Simulation summary

Task: estimate the HSEsol result for CBr3F3Ge in C2/m (on the lattice of CCl3F3Ge).
Answer: electron effective mass 1.44 m_e

Q: What does r2SCAN+D3(BJ)-ATM give for AlVSrS$_4$ in P4/nbm, no. 125?
A: The electron effective mass is 1.61 m_e.

Task: estimate the HSE06+D3 result for La$_2$GeBr$_2$ in P-3m1, no. 164 (strained +3.38% in shear between [1-100] and [11-20]) (remark: doubtful).
Answer: electron effective mass 0.31 m_e

Task: estimate the HSE06 result for t-ZrO$_2$ (strained +1.5% in shear between [001] and [110]).
Answer: electron effective mass 0.79 m_e